crystal, system, functional, remark, step energy ratio β/β_[1-10] (per unit length)
WSi2, "step along [001] on the (110) surface, C11b structure, unreconstructed, one layer high", r²SCAN+rVV10 on rescaled PBEsol geometries, "this method missed its lab check; not converged with the slab's thickness or the k-mesh; the unreconstructed terrace may be unstable against steps; sensitive to numerical error, as the lowest step costs so little", 365.73